{"compound": "InPtSr", "space_group": "Pnma, No. 62", "system": "Vac(In)× center, In-rich regime", "method": "r2SCAN meta-GGA", "formation energy before relaxation [eV]": 2.14, "variation of the total magnetic moment [Bohr magnetons]": 0.0}
{"compound": "rock-salt PbSe", "space_group": "Fm3̄m, No. 225", "system": "Li(Pb) center", "method": "HSE06 hybrid DFT", "(0/−) acceptor level above the valence band [eV]": 0.00, "(0/−) acceptor level below the conduction band [eV]": 0.72}
{"compound": "rock-salt PbTe", "system": "Te(Pb) center, under the most favorable growth conditions for the defect", "method": "r²SCAN+rVV10 with HSE06 band edges", "remark": "further charges may be stable", "formation energy with the Fermi level at midgap [eV]": 1.05}
{"compound": "alpha-Al₂O₃", "space_group": "R3̄c, No. 167", "system": "Cl(O)-Y(Al) pair", "method": "r2SCAN meta-GGA", "binding energy E_b (> 0 is attractive) for Cl(O)• + Y(Al)• -> (Cl(O)–Y(Al))•• [eV]": 0.26, "binding energy E_b (> 0 is attractive) for Cl(O)• + Y(Al)× -> (Cl(O)–Y(Al))• [eV]": 0.50}
{"compound": "3C-SiC", "space_group": "F4̄3m, No. 216", "system": "N(C)-Vac(C) pair", "method": "HSE06 hybrid DFT", "(3+/2+) triple donor level above the valence band [eV]": 1.22, "(3+/2+) triple donor level below the conduction band [eV]": 1.01, "(2+/+) double donor level above the valence band [eV]": 1.31, "(2+/+) double donor level below the conduction band [eV]": 0.91, "(+/0) donor level above the valence band [eV]": 1.91, "(+/0) donor level below the conduction band [eV]": 0.32}
{"compound": "B3 MgS", "system": "Vac(Mg) center", "method": "HSE06 hybrid DFT", "(−/2−) double acceptor level above the valence band [eV]": 2.00, "(−/2−) double acceptor level below the conduction band [eV]": 2.52}
{"compound": "HoNaRb₂F₆", "space_group": "I4/m, No. 87", "system": "Fᵢ center, under the most favorable growth conditions for the defect", "method": "r²SCAN with HSE06 band edges", "formation energy with the Fermi level at midgap [eV]": -0.48}
{"compound": "α-V₂Cu₃O₈", "system": "(011) slab, top layer Cu, then O, from the bulk band edges", "method": "HSE06 hybrid DFT", "VBM depth below vacuum [eV]": 7.6}